Computed values

hafnium molybdate (P6₃/m), element: O, hole: whole by r2SCAN, with a whole hole => O K-edge energy at the first inflection point (full core hole) 530.7 eV, energy of the first absorption maximum at the oxygen K edge in the full-core-hole (FCH) approximation 531.4 eV, O K-edge XANES first-peak cross section (full core hole) 0.971 Mb, O K-edge XAS energy at maximum intensity, E_max (FCH) 533.1 eV
Hf3GeO8 (P-43m), element: O, hole: whole by r2SCAN, with a whole hole => O K-edge energy at the first inflection point (full core hole) 532.9 eV, energy of the first absorption maximum at the oxygen K edge in the full-core-hole (FCH) approximation 533.3 eV, O K-edge XANES first-peak cross section (full core hole) 1.192 Mb, O K-edge XAS energy at maximum intensity, E_max (FCH) 533.3 eV